{"compound": "amorphous HfO2 with 6.7×10¹⁴ OH/cm²", "system": "reaction O-[C3H9Si]* + HfCp(NMe2)3 → O-Hf(C5H5)(NMe2)2* + [C3H9Si]NMe2 (HfCp(NMe2)3 = (cyclopentadienyl)tris(dimethylamido)hafnium) at a full inhibitor layer of (dimethylamino)trimethylsilane (bound by SiMe3(NMe2) + H* → SiC3H9* + C2H7N; 2.5 per nm²), 1.19 nm² cell", "method": "optB88-vdW//r2SCAN+rVV10", "remark": "not checked against measurements; a higher saddle may lie on the way; from a constrained structure, not a true saddle; one patch of a glass that a learned potential made; the true top may be higher", "transition-state energy referenced to the reactants at infinite separation [eV]": 1.52, "activation barrier from the adsorbed state [eV]": 2.67}
{"compound": "HCl-covered rutile SnO2(110) (7.0 HCl/nm², initially bare)", "system": "1.29 nm² cell", "method": "r2SCAN+rVV10", "remark": "a rebuilt layer, which a real surface needn't reach; sensitive to the slab's thickness", "mean net atomic charge (Bader) of added H with 1 O neighbors [e]": 0.64, "average H–O distance for added H with 1 bonded O neighbours [Å]": 0.993}
{"compound": "non-crystalline In–Ga–Zn oxide with [In]:[Ga]:[Zn] = 4:2:3", "system": "O atom (bonded to 2 In and 2 Zn at 2.02 to 2.21 Å), defect-free, quenched sample 3", "method": "HSE06 on r2SCAN geometries", "remark": "such values missed their lab check; a learned potential made the glass", "¹⁷O quadrupole coupling constant (C_Q) [MHz]": 1.75}
{"compound": "a-InGaZnO4 (low density, 5.53 g/cc)", "system": "Ga atom (bonded to 4 O; 3.92 Å from the defect) at an O vacancy holding one H (charge -1; as H on metal; the missing O was bonded to 1 Ga and 3 Zn; nearest metals Zn at 2.0 Å, Ga at 2.2 Å, Zn at 2.5 Å, Zn at 2.5 Å and Zn at 2.7 Å)", "method": "r2SCAN", "remark": "such values missed their lab check; a learned potential made the glass; it may ionize in a larger cell; metals trap two of the electrons, and in HSE06 such forms are almost never as stable as charge +1", "⁷¹Ga quadrupole coupling C_Q (eQV_zz/h) [MHz]": -14.3, "EFG asymmetry parameter η": 0.61}
{"compound": "cubic In2O3", "system": "germanium-silicon pair (Ge_{In}–Si_{In}), charge +2, on the In site with 6 O at 2.13 to 2.23 Å, atom: Si with 4 O at 1.66 to 1.70 Å, part of the defect", "method": "HSE06 ΔSCF on r2SCAN geometries", "remark": "such values missed their lab check; the frozen core may make Si's shifts 10 to 20% too large", "Si 2p core-level binding energy shift relative to substitutional Si on the In site in charge state +1 [eV]": -0.27}
{"compound": "the first transition state in the aqueous cleavage of the Si-Si bond of SiH(OSiH3)(SiH3)-SiH3 (a cluster model of silicon's native oxide) by OH⁻", "system": "3 further explicit waters, etchant at 1 mol/L, associative path; at this point: Si-O forms and H transfer", "method": "ωB97M-V/SMD//B3LYP-D4", "Wiberg bond index of the Si–Si bond to the leaving group": 0.96, "IAO atomic charge at the Si centre [e]": 0.68, "IAO charge on the leaving Si [e]": 0.36, "WBI of the forming Si–O bond": 0.13}
{"compound": "gaseous Y(OH)", "system": "name: hydroxoyttrium", "method": "PBE0-D3(BJ)//ωB97X-D3(BJ)", "remark": "not checked against measurements", "vertical ionization potential [eV]": 6.04, "adiabatic ionization energy (AIE) [eV]": 5.99}
{"compound": "substitutional defect Al_Hf in an unsupported 1T-HfS2 sheet one monolayer thick", "method": "dielectric-dependent range-separated hybrid r2SCAN", "favored charge state with the Fermi energy at the gap centre [e]": -1, "q_max (stable charge states) [e]": 1, "lowest stable charge state [e]": -1}
{"compound": "gas-phase reaction ZnMe(OiPr) → ZnMe + OiPr", "method": "a collision-limit estimate on r2SCAN-D4//PBE0-D3(BJ)", "remark": "not checked against measurements", "upper bound on log10(k∞/s⁻¹) at 200 °C": -20.8, "upper bound on log10(k∞/s⁻¹) at 300 °C": -13.9, "upper bound on log10(k∞/s⁻¹) at 400 °C": -9.1}
{"compound": "gas-phase ion-pair formation e⁻ + AlCl(NEtMe) → Al(NEtMe)⁺ + Cl⁻ + e⁻", "method": "CCSD(T)//ωB97X-D3(BJ)", "remark": "not checked against measurements", "thermochemical threshold E_th(0 K) [eV]": 7.59}
{"compound": "MoF(ads) + H(ads) → Mo(ads) + HF(ads) on Si-terminated Mo3Si(110)", "method": "rev-vdW-DF2", "remark": "the saddle is only one stage's, and another may be higher; DFT didn't follow the whole path", "Mo-F bond length in the transition state (breaking bond) [Å]": 2.16, "transition-state F–H distance for the bond being formed [Å]": 1.21, "ν_imag of the transition state (magnitude, slab frozen) [cm^-1]": 1062, "net Bader charge of the adsorbate at the transition state [e]": 0.07, "E_ZPE(TS) − E_ZPE(IS) [eV]": -0.08}
{"compound": "Cl transfer from adsorbed SiCl2I2 to the Mo/Si-terminated tetragonal MoSi2(110) surface to give SiClI2* and Cl*", "method": "rev-vdW-DF2", "Si-Cl bond length in the transition state (breaking bond) [Å]": 3.65, "ν_imag of the transition state (magnitude, slab frozen) [cm^-1]": 25, "net Bader charge of the adsorbate at the transition state [e]": -0.88, "E_ZPE(TS) − E_ZPE(IS) [eV]": -0.01}